- amorphous In43Ge22Sn19Si16 oxide: r²SCAN (remark: a learned potential made the glass) low-frequency dielectric constant 11.8
- non-crystalline aluminum lanthanum barium zirconium oxide (La/(Al+La+Ba+Zr) = 0.26, Ba/(Al+La+Ba+Zr) = 0.21, Zr/(Al+La+Ba+Zr) = 0.21): r2SCAN with HSE06's shift (remark: a learned potential made the glass) calculated Tauc band gap 5.35 eV, real part of the refractive index at 633 nm 1.908
- non-crystalline tin indium silicon oxide (In/(Sn+In+Si) = 0.19, Si/(Sn+In+Si) = 0.16): r2SCAN+rVV10 (remark: a learned potential made the glass) density 5.877 g/cc, Young's modulus E 103 GPa, average cation CN 5.47, average nearest-neighbor bond length 2.028 Å, energy of formation -1.93 eV atom⁻¹
- non-crystalline titanium tellurium oxide (Ti₀.₄₅Te₀.₅₅O₂): r²SCAN (remark: a learned potential made the glass) low-frequency dielectric constant 26.4
- non-crystalline SiAlON (34.5 at.% Si, 3 at.% Al, 40.6 at.% O and 21.9 at.% N): r²SCAN (remark: a learned potential made the glass) low-frequency dielectric constant 5.96
- non-crystalline AlHfSiYON (18.2 at.% Al, 9.9 at.% Hf, 8.7 at.% Si, 4.6 at.% Y, 32.8 at.% O and 25.8 at.% N): r2SCAN with HSE06's shift (remark: a learned potential made the glass) calculated Tauc band gap 4.12 eV, real part of the refractive index at 633 nm 2.037
- non-crystalline Si₀.₁₅₉C₀.₈₄₁:H (31 at.% H, 1.787 g/cc): r2SCAN+rVV10 (remark: a learned potential made the glass) Young's modulus E 93.0 GPa, mean coordination number 3.35, average nearest-neighbor bond length 1.626 Å, energy of formation 0.230 eV atom⁻¹, pressure (p) 0.30 GPa
- non-crystalline lanthanum silicon oxide (Si/(La+Si) = 0.41): r2SCAN+rVV10 (remark: a learned potential made the glass) density 5.056 g/cc, Young's modulus E 71.9 GPa, average cation CN 5.94, average nearest-neighbor bond length 2.276 Å, energy of formation -3.50 eV atom⁻¹
- non-crystalline titanium silicon lanthanum niobium oxide (Si/(Ti+Si+La+Nb) = 0.24, La/(Ti+Si+La+Nb) = 0.13, Nb/(Ti+Si+La+Nb) = 0.13): r2SCAN+rVV10 (remark: a learned potential made the glass) density 4.051 g/cc, Young's modulus E 90.9 GPa, average cation CN 5.43, average nearest-neighbor bond length 1.990 Å, energy of formation -3.22 eV atom⁻¹
- amorphous Co66B22Ti12: r²SCAN (remark: a learned potential made the glass) density 7.669 g/cc, mean coordination number 12.2, average nearest-neighbor bond length 2.438 Å, energy of formation -0.100 eV atom⁻¹
- non-crystalline SiSeS (atomic ratio Si:Se:S = 50:20:30): r2SCAN with HSE06's shift (remark: a learned potential made the glass) real part of the refractive index at 1550 nm 2.403
- non-crystalline S-Ge (48 at.% Ge, balance S): r2SCAN with HSE06's shift (remark: a learned potential made the glass) real part of the refractive index at 1550 nm 3.034
- non-crystalline aluminum boron magnesium oxide (B/(Al+B+Mg) = 0.32, Mg/(Al+B+Mg) = 0.06): r2SCAN with HSE06's shift (remark: a learned potential made the glass) calculated Tauc band gap 6.08 eV, real part of the refractive index at 633 nm 1.620
- non-crystalline aluminum titanium hafnium magnesium oxide (Ti/(Al+Ti+Hf+Mg) = 0.26, Hf/(Al+Ti+Hf+Mg) = 0.23, Mg/(Al+Ti+Hf+Mg) = 0.1): r2SCAN with HSE06's shift (remark: a learned potential made the glass) calculated Tauc band gap 4.37 eV, real part of the refractive index at 633 nm 2.000
- non-crystalline HfLaSiON (27.4 at.% Hf, 9 at.% La, 2.7 at.% Si, 34.7 at.% O and 26.1 at.% N): r2SCAN with HSE06's shift (remark: a learned potential made the glass) calculated Tauc band gap 3.39 eV, real part of the refractive index at 633 nm 2.342
- a-Fe-Co-Nb (18 at.% Co and 11 at.% Nb, balance Fe): r²SCAN (remark: a learned potential made the glass) density 8.028 g/cc, mean coordination number 12.7, average nearest-neighbor bond length 2.628 Å, energy of formation 0.111 eV atom⁻¹
- amorphous Al41Hf22Zr21Sc16 oxide: r2SCAN with HSE06's shift (remark: a learned potential made the glass) calculated Tauc band gap 5.50 eV, real part of the refractive index at 633 nm 1.967
- non-crystalline tin magnesium zinc hafnium oxide (Mg/(Sn+Mg+Zn+Hf) = 0.18, Zn/(Sn+Mg+Zn+Hf) = 0.14, Hf/(Sn+Mg+Zn+Hf) = 0.07): r2SCAN with HSE06's shift (remark: a learned potential made the glass) real part of the refractive index at 633 nm 2.027
- amorphous Ba36Al35Hf29 oxide: r²SCAN (remark: a learned potential made the glass) low-frequency dielectric constant 12.0
- amorphous Sb37Ge24Se39: r2SCAN with HSE06's shift (remark: a learned potential made the glass; this method failed a lab check: Tauc gap, between like materials) calculated Tauc band gap 0.609 eV
- non-crystalline aluminum zinc tin oxide (Zn/(Al+Zn+Sn) = 0.34, Sn/(Al+Zn+Sn) = 0.28): r2SCAN+rVV10 (remark: a learned potential made the glass) density 5.122 g/cc, Young's modulus E 131 GPa, average cation CN 4.87, average nearest-neighbor bond length 1.951 Å, energy of formation -2.26 eV atom⁻¹
- amorphous Ge26Te74: r2SCAN with HSE06's shift (remark: a learned potential made the glass; this method failed a lab check: Tauc gap, between like materials) calculated Tauc band gap 0.604 eV
- amorphous Al67Zr27Nb6 oxide: r2SCAN+rVV10 (remark: a learned potential made the glass) density 4.094 g/cc, Young's modulus E 149 GPa, average cation CN 5.22, average nearest-neighbor bond length 1.933 Å, energy of formation -3.32 eV atom⁻¹
- non-crystalline ITZO (Sn:In:Zn = 36:35:29): r²SCAN (remark: a learned potential made the glass) low-frequency dielectric constant 15.5
- amorphous Hf43Ta30Lu27 oxide: r²SCAN (remark: a learned potential made the glass) low-frequency dielectric constant 18.0
- non-crystalline ITO (Sn:In = 54:46): r²SCAN (remark: a learned potential made the glass) low-frequency dielectric constant 16.0
- amorphous Fe68B23Cr9: r²SCAN (remark: a learned potential made the glass) density 7.185 g/cc, mean coordination number 12.1, average nearest-neighbor bond length 2.463 Å, energy of formation 0.0513 eV atom⁻¹
- non-crystalline indium aluminum oxide (In₀.₆₃Al₀.₃₇O₁.₅): r²SCAN (remark: a learned potential made the glass) low-frequency dielectric constant 14.0
- non-crystalline Se-Ge-Sb-S (33 at.% Ge, 20 at.% Sb and 6 at.% S, balance Se): r2SCAN with HSE06's shift (remark: a learned potential made the glass) real part of the refractive index at 1550 nm 3.819
- non-crystalline SiAlCaON (31.2 at.% Si, 3.9 at.% Al, 3.5 at.% Ca, 41.2 at.% O and 20.3 at.% N): r2SCAN with HSE06's shift (remark: a learned potential made the glass) calculated Tauc band gap 5.45 eV, real part of the refractive index at 633 nm 1.703
- non-crystalline Se-Ge-In (38 at.% Ge and 19 at.% In, balance Se): r2SCAN+rVV10 (remark: a learned potential made the glass) density 5.282 g/cc, Young's modulus E 40.6 GPa, mean coordination number 3.37, average nearest-neighbor bond length 2.590 Å, energy of formation -0.230 eV atom⁻¹
- amorphous Hf55Zr36Si9 oxide: r2SCAN with HSE06's shift (remark: a learned potential made the glass) calculated Tauc band gap 5.38 eV, real part of the refractive index at 633 nm 2.092